First-principles data

* trigonal LaY3Al8 in P3m1, no. 156: DFT (r2SCAN) elastic shear modulus 60.1 GPa, elastic modulus 144 GPa, Poisson ratio 0.20, ρ_calc 4.13 g/cm^3, bulk modulus 79.3 GPa, Ranganathan–Ostoja-Starzewski anisotropy index 0.09
* Cr3B7O13Br in F-43c: r²SCAN+U elastic shear modulus 107 GPa, elastic modulus 266 GPa, Poisson ratio 0.24, ρ_calc 3.86 g/cm^3, bulk modulus 169 GPa, Ranganathan–Ostoja-Starzewski anisotropy index 0.16
* hexagonal Cu6GeMoS8 in P63mc, no. 186: DFT (r2SCAN) elastic shear modulus 28.8 GPa, elastic modulus 75.5 GPa, Poisson ratio 0.31, ρ_calc 4.45 g/cm^3, bulk modulus 66.5 GPa, Ranganathan–Ostoja-Starzewski anisotropy index 0.11
* monoclinic K2(H6TeO6)(NO3)2·2H2O in P21/c, no. 14: DFT (r2SCAN) elastic shear modulus 11.3 GPa, elastic modulus 29.2 GPa, Poisson ratio 0.29, ρ_calc 2.44 g/cm^3, bulk modulus 21.8 GPa, Ranganathan–Ostoja-Starzewski anisotropy index 1.7